First-principles data

Formula, Symmetry, Method, Result
Ca2MnWO6, P21/c, r2SCAN+U, one-dimensional rms displacement of Ca atoms at 0 K 0.049 Å; one-dimensional rms displacement of Mn atoms at 0 K 0.042 Å; one-dimensional rms displacement of W atoms at 0 K 0.027 Å; one-dimensional rms displacement of O atoms at 0 K 0.057 Å
La3CuGeSe7, P63, r2SCAN+rVV10, one-dimensional rms displacement of La atoms at 0 K 0.037 Å; one-dimensional rms displacement of Cu atoms at 0 K 0.052 Å; one-dimensional rms displacement of Ge atoms at 0 K 0.041 Å; one-dimensional rms displacement of Se atoms at 0 K 0.043 Å
rhombohedral HgCdTe2, R3m, r2SCAN+rVV10, one-dimensional rms displacement of Hg atoms at 0 K 0.050 Å; one-dimensional rms displacement of Cd atoms at 0 K 0.050 Å; one-dimensional rms displacement of Te atoms at 0 K 0.044 Å
RbCeS2, R-3m, r2SCAN+rVV10, one-dimensional rms displacement of Rb atoms at 0 K 0.051 Å; one-dimensional rms displacement of Ce atoms at 0 K 0.036 Å; one-dimensional rms displacement of S atoms at 0 K 0.054 Å
tetragonal Ta2Ir2GaSb, I-42d, DFT-r2SCAN, one-dimensional rms displacement of Ta atoms at 0 K 0.027 Å; one-dimensional rms displacement of Ir atoms at 0 K 0.026 Å; one-dimensional rms displacement of Ga atoms at 0 K 0.038 Å; one-dimensional rms displacement of Sb atoms at 0 K 0.030 Å
Mn2Ga2S5, P-3m1, r2SCAN+rVV10, one-dimensional rms displacement of Mn atoms at 0 K 0.053 Å; one-dimensional rms displacement of Ga atoms at 0 K 0.044 Å; one-dimensional rms displacement of S atoms at 0 K 0.053 Å
tetragonal Ni2PdF6, P42/mnm, r2SCAN+U, one-dimensional rms displacement of Ni atoms at 0 K 0.040 Å; one-dimensional rms displacement of Pd atoms at 0 K 0.035 Å; one-dimensional rms displacement of F atoms at 0 K 0.062 Å
triclinic MnIn2F6, P-1, r2SCAN+U, one-dimensional rms displacement of Mn atoms at 0 K 0.047 Å; one-dimensional rms displacement of In atoms at 0 K 0.040 Å; one-dimensional rms displacement of F atoms at 0 K 0.067 Å